Calculated properties

Mn2 O8 Sr3(01-12) (R-3m, rhombohedral), terminated by O over Sr, O and Mn, from the bulk band edges by r2SCAN+U => electron affinity (EA) 3.03 eV
potassium plumbite(001) (P-1, triclinic), terminated by K over Pb, from the bulk band edges by r2SCAN => electron affinity (EA) 0.83 eV
double perovskite bismuth nickel manganese oxide(010) (P2_1/c, monoclinic), terminated by O over O and Bi, from the bulk band edges by r2SCAN+U => electron affinity (EA) 4.60 eV
copper iron tin selenide(101) (I-42m, tetragonal), terminated by Se over Cu, from the bulk band edges by r2SCAN => electron affinity (EA) 5.83 eV
C10H13O11Pr(111) (P-1, triclinic), terminated by H over H2O, from the bulk band edges by HSE06 (remark: 4f levels left out) => electron affinity (EA) 2.81 eV
Bi1 Ca1 F1 S2(001) (P4/nmm, tetragonal), terminated by S over Bi, from the bulk band edges by HSE06 => electron affinity (EA) 4.16 eV
Ba10(PO4)6S (P-3), (01-11) surface, ending in O over Ba, O, O, PO, Ba, O, Ba, O, P and BaO3, from the bulk band edges by r2SCAN => electron affinity (EA) 0.69 eV
Ba3 Mo2 O18 P4(01-1) (P-1, triclinic), terminated by O (out of BaO2P) over O, BaOP (out of BaO2P) and 2 O, from the bulk band edges by r2SCAN+U => electron affinity (EA) 4.23 eV
Ga4 Sb2 Se1 Sn1(101) (I-42m, tetragonal), terminated by half a layer of Sn over Ga, from the bulk band edges by r2SCAN+rVV10 => electron affinity (EA) 4.20 eV
ordered Sc2Se0.5S2.5(001) (C2/m, monoclinic), terminated by half a layer of S over S and Sc, from the bulk band edges by r2SCAN => electron affinity (EA) 6.11 eV
Co1 Nb1 O4(001) (C2/m, monoclinic), terminated by 2 O over Co, from the bulk band edges by HSE06 => electron affinity (EA) 4.68 eV
Cu2B2SeS3 (C2), (11-1) surface, ending in S over CuB, from the bulk band edges by HSE06 => electron affinity (EA) 3.14 eV
trithorium tetranitride(0001) (R-3m, rhombohedral), terminated by N over Th, from the bulk band edges by r2SCAN => electron affinity (EA) 2.64 eV
scandium sulphate(0001) (R-3c, rhombohedral), terminated by Sc over 3 O, from the bulk band edges by HSE06 => electron affinity (EA) 2.18 eV
F6 Mn1 Sr1(0001) (R-3, rhombohedral), terminated by half a layer of Sr over 3 F, from the bulk band edges by r2SCAN+U => electron affinity (EA) 5.02 eV
β-moly disilicide(10-11) (P6_222, hexagonal), terminated by half a layer of Si over Si, from the bulk band edges by HSE06 => electron affinity (EA) 3.86 eV
Ca3Al3NbSi2O14 (P321), (10-10) surface, ending in O over Ca, from the bulk band edges by HSE06 => electron affinity (EA) 2.99 eV
As1 Ge2 P3 Zn2(001) (C2, monoclinic), terminated by half a layer of As over Zn, from the bulk band edges by r2SCAN => electron affinity (EA) 3.38 eV
Bi2 Co2 Nb1 Sc1(010) (Pmn2_1, orthorhombic), terminated by ScBi over Co, from the bulk band edges by r2SCAN => electron affinity (EA) 3.04 eV
monoclinic Cu2SiS3 (Cc), (201) surface, ending in Cu (out of CuS) over S (out of SiS), Cu, CuS and SiS, from the bulk band edges by HSE06 => electron affinity (EA) 3.80 eV
neodymium oxide chloride(001) (P4/nmm, tetragonal), terminated by Cl over Nd, from the bulk band edges by HSE06 (remark: 4f levels left out) => electron affinity (EA) 2.10 eV
2H-silver iron oxide(11-20) (P6_3/mmc, hexagonal), terminated by half a layer of AgFeO2 over AgFeO2, from the bulk band edges by HSE06 => electron affinity (EA) 3.33 eV
B12 H18 N2 Na2(01-11) (P-3m1, trigonal), terminated by half a layer of H over half a layer of H and H2B, from the bulk band edges by r2SCAN+rVV10 => electron affinity (EA) 1.72 eV
antifluorite dilithium selenide(110), terminated by Li2Se over Li2Se, from the bulk band edges by r2SCAN => electron affinity (EA) 2.02 eV